LuNiIn2Al2 (space group Cmcm) | PBE | total magnetic moment per atom 0.00 μB/atom